* TiTe₄ (P4/mcc, #124): PET-OMAD-S (machine-learned potential) compression modulus 35 GPa
* CsCdCuSe2 (Cmme): PBEsol hole effective mass (harmonic mean over directions) 0.992 mₑ, polycrystalline shear modulus in the Voigt-Reuss-Hill approximation 9.35 GPa, E_Hill 24.35 GPa, νH 0.301, speed of sound (longitudinal, polycrystalline) 2.459 km/s
* HfTiMoAu (P4mm, #99): MACE-MPA-0 (machine-learned potential) formation energy from the elements -0.35 eV/atom
* TiRu₂Al₃ (P4/mmm, #123): PET-OMat-S (machine-learned potential) formation energy from the elements -0.56 eV/atom
* MgCd₂PClI₂ (Pm, #6): PBEsol static dielectric constant 8.3
* NaCaClBr₂ (Cmcm, #63): PBEsol compression modulus 23 GPa
* LaTlSe₂ (R3̄m, #166): PBEsol static dielectric constant 21.2
* PbGe₂Te₃ (Cm, #8): r2SCAN lowest zone-center optical phonon frequency (negative if imaginary) 46.64 1/cm
* Pb2Sn4Te3Se3 (C2/m): PBEsol (remark: doubtful: it relaxed to a cell whose proportions differ from the given one's by over 8%) polycrystalline shear modulus in the Voigt-Reuss-Hill approximation 28.08 GPa, E_Hill 70.70 GPa, highest Γ-point phonon frequency of the simulation cell 132.9 1/cm, ΔE_mix vs. Immm PbSn₂Te₃ and Immm PbSn₂Se₃ 14.57 meV per atom, νH 0.259, speed of sound (longitudinal, polycrystalline) 3.483 km/s
* CaGeF₆ (Fm3̄m, #225): LDA electron band mass 0.66 mₑ
* NaNiO₂ (P2₁/c, #14): LDA net magnetic moment μ 0.25 μB per atom
* CaCu₄In (F4̄3m, #216), +1.5% uniaxial strain along [001], other dimensions held: HSE03 (remark: without LO-TO splitting) highest Γ-point phonon frequency 224 1/cm